DFT results

* Pt2Sn3 (R-3c): HSE06 hybrid DFT density of states within about 0.4 eV of the Fermi level 0.330 states/eV per atom